Within PBE, SnZn4O5 (space group R3m) is found to have an average volume per atom of 13.5 Å^3/atom.
tetragonal Co1 F2 (space group P4_2/mnm, No. 136) was studied in PW91, where its computed band gap equals 0.48 eV.
Within PBE, TiCoAg2Al2 (space group Amm2) is found to have an average volume per atom of 15.3 Å^3/atom.
Within PBE, CaBe2Ge2-type SrPt2As2 (-1.5% uniaxial strain along [100]) (remark: doubtful: the k-mesh, or the interpolation on it, may be too coarse) is found to have a density of states within about 0.2 eV of the Fermi energy of 0.616 states/eV per atom.
Within PBEsol, ScPb2NbO6 (space group Amm2) (-0.5% biaxial strain in the (001) plane) (remark: doubtful) is found to have a CBM effective mass of 0.99 m0.
Ta5VN6 (space group Cm) was studied in PBE (remark: doubtful), where its density of states within about 0.4 eV of the Fermi energy equals 0.162 states/eV per atom.
trigonal As3 Ga2 In4 Sb3 (space group P3m1, No. 156) was studied in PET-MAD-S 1.6 (machine-learned potential) (remark: without LO-TO splitting), where its maximum zone-center phonon frequency (no LO-TO splitting) equals 251 cm^-1.
rhombohedral Cs2 F12 Mn3 Si1 (space group R-3m, No. 166) was studied in PBE+U, where its largest atomic spin magnetic moment equals 4.680 μ_B.